First-principles data

Within PBEsol, MoNi in Pm-3m (remark: doubtful: the cell is unstable against strain in DFT) is found to have a C11 of 118.2 GPa, a C12 of 326.2 GPa and a C44 of 90.32 GPa.

SnAl₂ in Fm-3m was studied in PBE (remark: doubtful: the cell is unstable against strain in DFT), where its C11 equals 31.09 GPa, its C12 equals 50.10 GPa and its C44 equals -8.29 GPa.

Within PET-OMAD-S (machine-learned potential), LaPO4 in I41/amd is found to have a C11 of 129.0 GPa, a C12 of 49.62 GPa, a C13 of 64.80 GPa, a C33 of 242.8 GPa and a C44 of -0.19 GPa.

CsCl-type MgPd was studied in PET-OMAD-S (machine-learned potential), where its C11 equals 91.06 GPa, its C12 equals 100.3 GPa and its C44 equals 62.77 GPa.

Within PBEsol, CsZnPS4 in I-4 (remark: doubtful: the cell is unstable against strain in DFT) is found to have a C11 of 49.85 GPa, a C12 of 21.33 GPa, a C13 of 23.74 GPa, a C33 of 25.67 GPa and a C44 of -114.3 GPa.

Within EAM (force field), D022 tantalum trialuminide is found to have a C11 of 116.0 GPa, a C12 of 156.6 GPa, a C13 of 92.47 GPa, a C33 of 110.4 GPa and a C44 of 33.24 GPa.

Al₂NbTi in I-4m2 was studied in SevenNet-0 (machine-learned potential), where its C11 equals 152.4 GPa, its C12 equals 178.4 GPa, its C13 equals 101.6 GPa, its C33 equals 181.5 GPa and its C44 equals 3.50 GPa.

WAlCO in P3m1 was studied in PET-OMAD-S (machine-learned potential), where its C11 equals 239.5 GPa, its C12 equals 254.4 GPa, its C13 equals 183.9 GPa, its C33 equals 252.8 GPa and its C44 equals -28.37 GPa.